Simulation summary

When monoclinic PtPd₂ZrSi₄ [Pm, No. 6] is calculated with r²SCAN, the formation energy is -0.51 eV/atom.
When monoclinic BiAl₂Rb₂AsH₂ [Pm, No. 6] is calculated with r²SCAN, the volume is 26.0 Å³/atom.
When monoclinic TeSe₃O₈ [Pm, No. 6] is calculated with DD-r2SCANH, the calculated smallest direct gap is 5.648 eV and the median energy of the optical transitions is 9.089 eV.
We ran HSE06 on CaPdCl4 [I4/mcm] (on the lattice of CaCuCl4) and found that its calculated smallest direct gap is 2.504 eV.
We ran PET-OMat-S (machine-learned potential) on cubic CoMo₇ [Im3̄m, No. 229] (remark: without LO-TO splitting) and found that its highest zone-center phonon is 265 cm-1.
When rhombohedral GaYCO [R3̄m, No. 166] (in the YAlCO lattice) is calculated with SevenNet-0 (machine-learned potential), the elastic constant C44 is 64.63 GPa, the Poisson's ratio (Hill average) is 0.322, the longitudinal speed of sound in a polycrystal is 6.839 km/s, the transverse speed of sound in a polycrystal is 3.506 km/s and the elastic Debye temperature is 490.4 K.
When AuCu2Al [P4/mmm] is calculated with LDA, the calculated band gap is 0.00 eV.
When cubic FeMnTi₂ [Pm3̄m, No. 221] is calculated with PBEsol, the elastic Debye temperature is 513.6 K.